At the r²SCAN level, the Cd_Ag defect (site 7 of 8) in AuAg₈In₃ intermetallic (space group P3m1, No. 156) (1 in every 32 substituted) (remark: doubtful) shows an energy of substitution of -0.10 eV.
At the HSE06 level, the Al_Sn defect (5-fold site) in Ba₃Au₈Sn₃ intermetallic (space group P1̄, No. 2) (1 in every 6 substituted) shows an energy of substitution of -0.14 eV.
According to LDA, the S_B defect in AlB2-type magnesium diboride (1 in every 48 substituted) (remark: doubtful: it includes the strain energy of another functional's geometry) has an energy of substitution of -0.43 eV.
According to PET-OMat-S (machine-learned potential), the C_P defect (site 3 of 8) in InGa₇P₈ (indium gallium phosphide) (space group R3m, No. 160) (1 in every 24 substituted) has an energy of substitution of 2.63 eV.
At the MACE-MPA-0 (machine-learned potential) level, P substituting for Te (site 3 of 3) in SnPt3S5Te3 (space group P1) (1 in 6) (remark: doubtful: it includes the strain energy of another functional's geometry) shows an energy of substitution of 0.39 eV.
At the PBEsol level, the Cd_Au defect in TiAu₄Zn₃ intermetallic (space group P4/mmm, No. 123) (1 in every 16 substituted) shows an energy of substitution of 0.47 eV.
At the rev-vdW-DF2 level, the Hg_Na defect in CsNaSe (cesium sodium selenide) (space group P4/nmm, No. 129) (1 in every 8 substituted) (remark: doubtful: it includes the strain energy of another functional's geometry) shows an energy of substitution of 1.80 eV.
According to LDA, the P_O defect (3-fold site) in lead(II,IV) oxide (space group Pbam, No. 55) (1 in every 16 substituted) (remark: doubtful: it includes the strain energy of another functional's geometry) has an energy of substitution of 4.30 eV.
At the rVV10 level, Te substituting for Se (site 2 of 5) in Zr2Sn2S3Se5 (space group P3m1) (1 in 20) shows an energy of substitution of 0.79 eV.
At the HSE06 level, the Sb_Sn defect in IrSn intermetallic (space group P3̄m1, No. 164) (1 in every 18 substituted) shows an energy of substitution of -0.27 eV.
At the HSE06 level, the Hg_Ag defect in Ag₂GeSTe₂ (space group Cm, No. 8) (1 in every 12 substituted) shows an energy of substitution of 0.38 eV.
At the r²SCAN level, the In_Al defect in Y₂Cu₄AlGe₃ (yttrium copper aluminum germanide) (space group P4̄m2, No. 115) (1 in every 4 substituted) shows an energy of substitution of 0.65 eV.
According to r2SCAN+SOC, Pd substituting for Cu in Ti3Co2Cu3 (space group P-62m) (1 in 9) (remark: doubtful: it includes the strain energy of another functional's geometry) has an energy of substitution of -0.95 eV.
At the PET-OMat-S (machine-learned potential) level, the Ta_Al defect in chalcopyrite copper aluminum ditelluride (1 in every 8 substituted) shows an energy of substitution of 2.66 eV.
According to r²SCAN, the Zn_Al defect in double perovskite strontium aluminum niobate (1 in every 4 substituted) has an energy of substitution of 6.52 eV.
At the LDA level, Al substituting for Ru in RuB2 (space group Pmmn) (1 in 8) (remark: doubtful: it includes the strain energy of another functional's geometry) shows an energy of substitution of 1.69 eV.
According to MACE-MPA-0 (machine-learned potential), the B_Pt defect in platinum ditelluride (space group P3̄m1, No. 164) (1 in every 18 substituted) has an energy of substitution of 3.25 eV.
According to r2SCAN+D3(BJ), the N_S defect (site 1 of 3) in PdNb₂S₆ (palladium niobium sulfide) (space group C2/m, No. 12) (1 in every 18 substituted) has an energy of substitution of 2.42 eV.
According to r²SCAN, the Au_Cu defect (3-fold site) in Ba₃Cu₄Sb₄ (barium copper antimonide) (space group P1̄, No. 2) (1 in every 12 substituted) has an energy of substitution of -0.61 eV.
According to HSE06, the Sn_Si defect in Ge₉Si (space group I4̄, No. 82) (1 in every 4 substituted) has an energy of substitution of 0.26 eV.
According to HSE06, the Ni_Zn defect in Y₄Au₃Zn intermetallic (space group P4/mmm, No. 123) (1 in every 4 substituted) has an energy of substitution of 0.32 eV.
According to HSE06, the Nb_Ir defect in iridium (space group I4/mmm, No. 139) (1 in every 36 substituted) has an energy of substitution of -2.53 eV.
According to PBEsol, the C_N defect in Hf₃AuN (hafnium gold nitride) (space group R3̄m, No. 166) (1 in every 7 substituted) has an energy of substitution of 1.89 eV.
According to r2SCAN+rVV10+SOC, the In_Al defect (next to 6 Al and 6 V) in V₂Al₃ intermetallic (space group P4/m, No. 83) (1 in every 18 substituted) (remark: doubtful: it includes the strain energy of another functional's geometry) has an energy of substitution of 1.05 eV.